Simulation summary

first transition state in the aqueous cleavage of the Si-C bond of SiF3-C2H5 (a cluster model of a low-k film, as made or after a plasma) by F⁻, 3 further explicit waters, etchant at 1 mol/L, associative path; at this point: Si-F forms and Si-O forms / ωB97M-V/SMD//B3LYP-D4 / Wiberg bond index (WBI) for the Si-C bond to the departing group: 0.77 / intrinsic atomic orbital (IAO) charge on the Si center: 1.92 e / intrinsic atomic orbital (IAO) charge of the departing carbon: -0.74 e
second transition state in the aqueous oxidation of the Si-C bond of SiF3-CH2SiH3 (a cluster model of SiC or SiCO) by H2O2, 3 further explicit waters, etchant at 1 mol/L, multistep oxidation; at this point: Si-O forms, C-O forms, Si-C breaks, O-O breaks and H transfer / ωB97M-V/SMD//B3LYP-D4 (remark: probably too high, as this functional overestimates saddles with a long O-O bond) / Wiberg bond index (WBI) for the Si-C bond to the departing group: 0.51 / intrinsic atomic orbital (IAO) charge on the Si center: 1.98 e / intrinsic atomic orbital (IAO) charge of the departing carbon: -1.01 e
the second transition state in the aqueous oxidation of the Si-C bond of Si(OH)F2-CH3 (a cluster model of a low-k organosilicate) by HO2⁻, 3 further explicit waters, etchant at 1 mol/L, multistep oxidation; at this point: C-O forms, Si-C breaks and O-O breaks / ωB97M-V/SMD//B3LYP-D4 (remark: probably too high, as this functional overestimates saddles with a long O-O bond) / Wiberg bond index (WBI) for the Si-C bond to the departing group: 0.42 / intrinsic atomic orbital (IAO) charge on the Si center: 1.92 e / intrinsic atomic orbital (IAO) charge of the departing carbon: -0.75 e
the intermediate in the aqueous cleavage of the Si-C bond of Si(OH)2-CH2 in the ring Si(OH)2CH2(SiH2CH2) (a cluster model of SiC or SiCO) by HF2⁻, 3 further explicit waters, etchant at 1 mol/L, associative path; at this point: adduct / ωB97M-V/SMD//B3LYP-D4 / Wiberg bond index (WBI) for the Si-C bond to the departing group: 0.75 / intrinsic atomic orbital (IAO) charge on the Si center: 1.69 e / intrinsic atomic orbital (IAO) charge of the departing carbon: -1.10 e / Wiberg index of the Si–F bond just formed: 0.43
second transition state in the aqueous oxidation of the Si-C bond of Si(OSiH3)(OH)2-CH3 (a cluster model of a low-k organosilicate) by H2SO5, 3 further explicit waters, etchant at 1 mol/L, its parts already together, multistep oxidation; at this point: C-O forms, Si-C breaks, O-O breaks and 2 H transfers / ωB97M-V/SMD//B3LYP-D4 (remark: probably too high, as this functional overestimates saddles with a long O-O bond) / Wiberg bond index (WBI) for the Si-C bond to the departing group: 0.53 / intrinsic atomic orbital (IAO) charge on the Si center: 1.84 e / intrinsic atomic orbital (IAO) charge of the departing carbon: -0.77 e